Calculated properties

intermediate in the aqueous cleavage of the Ge-H bond of GeH2(SiH3)-H (a cluster model of SiGe) by OH⁻ with N(CH3)4⁺, 3 further explicit waters, etchant at 1 mol/L, its parts already together, direct path with no adduct; at this point: with the bond broken and a new group on the center / B3LYP-D4/C-PCM / Ge(central)–H(leaving) bond length 3.504 Å / new Ge–O bond length 1.823 Å / angle θ between the newly formed bond and the bond to the leaving group (LG) 39 degrees